First-principles data

RhCoP(100) (space group P4/nmm, no. 129), t_film = 3.5 Å by hybrid DFT (HSE06) (remark: doubtful) -> work function Φ 4.7 eV
digallium pentatelluride, sheet by DFT (LDA) -> electron affinity 4.4 eV
Hf3ZrS2Se6 (space group P1, no. 1), neutral vacant Se site (site 4 of 4), simulation box of 36 atoms by r2SCAN+D3(BJ) -> mean outward displacement of first-shell atoms from the defect site 0.371 Å, largest displacement magnitude among host-lattice atoms 0.374 Å
tantalum disulphide (space group R-3m, no. 166), W dopant on a Ta site, sublattice concentration 1/8 by r2SCAN+D3(BJ) -> density of states within about 0.4 eV of the Fermi energy 0.453 states/eV per atom
SrSb2 (space group P21/m), (010) surface, 8.7 Å film by DFT-PBEsol -> work function Φ 3.4 eV
Ti4CuZn(110) (space group P4/mmm, no. 123), t_film = 4.1 Å by DFT-PBEsol -> work function Φ 4.1 eV
RbTlIn2I3Cl (space group Pm) by hybrid DFT (HSE06) -> me* 0.42 m_0
Ir3Ni7(100) (space group C2/m, no. 12), t_film = 12.6 Å by v2-sregTM -> density of states within about 0.2 eV of the Fermi energy 1.710 states/eV per atom
LaIr3Ni2 (space group P6/mmm), Pd substituting for Ni, 1 in 12 by r2SCAN+rVV10 -> energy of substitution 0.2 eV
SnBi4S7 (space group P-3m1, no. 164), Cl dopant on a S site (site 2 of 4), sublattice concentration 1/21 by hybrid DFT (HSE06) (remark: doubtful: it includes the strain energy of another functional's geometry) -> energy of substitution -0.1 eV
PtNi3Al6 (space group P3m1), (11-20) surface, 6.1 Å film by hybrid DFT (HSE06) (remark: doubtful: it includes the strain energy of another functional's geometry) -> surface energy γ 1.8 J m-2
YNi2Sb2, (100) film, approximately 9 Å thick, indexed in the ordered unit cell, with Cu on the outermost Ni sites by DFT-PBEsol -> density of states within about 0.2 eV of the Fermi energy 0.543 states/eV per atom